Computed values

Task: estimate the phonons alone in PBEsol, at 300 K result for orthorhombic Ta2YN4 in Cmcm.
Answer: electronic mean free path ℓ at room temperature 2.7 nm

Q: What does r2SCAN+rVV10 give for monoclinic PdNb2S6 in C2/m?
A: The spin polarization P of the electric current (P < 0 for minority spin) is 0.00 %, the root mean square Fermi velocity is 3.58 10⁵ m/s, the minimum plasma energy ħω_p over all directions is 0.24 eV, the ρ_0λ is 71.3 10⁻¹⁶ Ω m², the (ρλ)_min (best transport axis) is 28.4 10⁻¹⁶ Ω m² and the plasma energy along the a direction is 0.29 eV.

Task: estimate the r2SCAN+U result for orthorhombic MnSrO2I in Cmcm.
Answer: mass density 4.64 g cm⁻³ and ΔE vs. competing phases -38 meV atom⁻¹

Q: What does Boltzmann equation in r2SCAN+U give for monoclinic Fe2O5P in C2/c (remark: without scattering by spins)?
A: The κ_lat anisotropy (most conductive over least conductive direction) at room temperature calculated with r2SCAN+U is 1.45, the r2SCAN+U phonon thermal conductivity at room temperature in the direction of poorest heat conduction is 3.37 W/m·K and the κ_l,avg (300 K, phonon BTE, r2SCAN+U) is 4.28 W/m·K.

Task: estimate the phonons alone in r2SCAN, at 300 K result for tetragonal MoGeSi in P4/nmm.
Answer: electron MFP at room temperature from r²SCAN 30.0 nm

Task: estimate the HSE06 result for monoclinic Mg3Se2S in Cc.
Answer: net magnetization 0.00 Bohr magnetons per atom

Q: What does HSE06+D3 give for orthorhombic SnAg2Te2Se in Cmc21?
A: The net magnetization is 0.00 Bohr magnetons per atom.

Task: estimate the r2SCAN with spin-orbit coupling result for cubic SnGe in F-43m.
Answer: signed inversion gap at the r2SCAN level (positive if normal, negative if inverted) -0.53 eV

Q: What does r²SCAN give for triclinic PaMn3O6 in P1 (remark: the magnetic order is undecided)?
A: The net magnetization is 0.60 Bohr magnetons per atom.

Task: estimate the r²SCAN result for orthorhombic AlMoGe in Fdd2.
Answer: dω/dP of the highest-frequency Γ-point mode 3.29 cm⁻¹ per GPa, Grüneisen parameter γ of the highest Γ-point mode 1.47, pressure coefficient of the highest-frequency Raman mode 3.29 cm⁻¹ per GPa, γ_min for Γ-point modes with ω > 50 cm⁻¹ 0.90, bulk modulus from hydrostatic compression 173 GPa and highest Γ-point phonon frequency without LO–TO splitting 387 cm⁻¹

Q: What does r2SCAN+U with the gap of HSE06, with independent particles give for jarosite-type NaV3S2O14H6?
A: The Im(ñ) of the film at 193 nm is 0.20 and the film n at 193 nm is 1.78.

Q: What does r²SCAN give for the hexagonal FeMnAs(10-11) surface in P-62m?
A: The γ_surf is 0.95 J m-2.

Q: What does r2SCANh, of the electrons alone, at long wavelengths give for 8H-ZnS?
A: The birefringence Δn is 0.008 and the RI is 2.275.
Experiment gives ZnS (phase not stated) a refractive index of 2.37 (bulk value). Experiment gives ZnS (wurtzite, P63mc) a size of the birefringence of 0.004 (single crystal, at 1400 nm).

Task: estimate the r²SCAN result for hexagonal Rh3Cr in P-6m2.
Answer: bulk modulus B 224 GPa

Q: What does r2SCANh give for monoclinic Ga2Mg2CaN4 in Cm?
A: The net magnetization is 0.00 Bohr magnetons per atom.

Task: estimate the r²SCAN result for CaSnTeO6 in P312.
Answer: bulk modulus B 107 GPa

Q: What does r²SCAN give for the orthorhombic Rh2Ta(2 1 0) surface in Pnma?
A: The γ_surf is 2.40 J m-2.

Task: estimate the perturbation theory (r2SCAN) result for Sr8P5I in I-4.
Answer: high-frequency dielectric constant ε_∞ used in the AMSET calculation 7.0

Q: What does HSE06 give for PbIn2Te2Se2 in Cccm?
A: The calculated minimum direct band gap is 1.87 eV.

Q: What does r²SCAN give for the cubic Os6Pa2B(1 1 1) surface in Fm-3m?
A: The E_vac − E_F is 4.79 eV.

Q: What does r2SCAN+rVV10 give for Nb2SiTe4 in P-1?
A: The heat of formation is -0.57 eV atom⁻¹.

Q: What does r2SCAN+rVV10 give for Si2(CN2)N2 in Aea2?
A: The net magnetization is 0.00 Bohr magnetons per atom.

Task: estimate the r²SCAN result for tetragonal Pd2YSi2 in I4/mmm.
Answer: net magnetization 0.00 Bohr magnetons per atom

Q: What does r2SCAN+U give for rhombohedral CrAlO3 in R-3?
A: The maximum local moment m_max is 2.41 μB, the μ_0M is 0.00 T and the E(lowest non-FM order) − E(FM) is -76 meV per magnetic atom.